Simulation summary

| Compound | Case | Method | Remark | ΔE_rxn (electronic) [eV] | Free energy of reaction, ΔG_r, at 200 °C and a partial pressure of 1 bar for each gas [eV] | Free energy of reaction, ΔG_r, at 300 °C and a partial pressure of 1 bar for each gas [eV] | Free energy of reaction, ΔG_r, at 400 °C and a partial pressure of 1 bar for each gas [eV] |
|---|---|---|---|---|---|---|---|
| the reaction 2 AlH3(N(CH3)3)(g) + MoI4(g) → Mo(s) + 2 AlHI2(g) + 2 N(CH3)3(g) + 2 H2(g) | - | r2SCAN+rVV10//rev-vdW-DF2 | this method missed its lab check, putting depositions too far uphill | -1.49 | -3.55 | -3.94 | -4.33 |
| the reaction Ru(CH2CHCH2)2(cod)(g) + 39 O3(g) → Ru(s) + 14 CO2(g) + 39 O2(g) + 11 H2O(g) | cod: 1,5-cyclooctadiene | r2SCAN+rVV10//rev-vdW-DF2 | this method missed its lab check, putting depositions too far uphill | -150.96 | -167.36 | -170.91 | -174.37 |
| reaction Rh(acac)3(g) + 9 HCHO(g) → Rh(s) + 9/2 C2H4(g) + 15 CO(g) + 21/2 H2(g) | acac: acetylacetonate | r2SCAN+rVV10//rev-vdW-DF2 | this method missed its lab check, putting depositions too far uphill | 15.70 | -0.56 | -3.39 | -6.23 |
| reaction Ir(EtCp)(chd)(g) + 9/2 H2(g) → Ir(s) + 13/2 C2H4(g) | chd: 1,3-cyclohexadiene | rev-vdW-DF2 | this method missed its lab check, putting depositions too far uphill | 1.11 | -0.21 | -0.58 | -0.92 |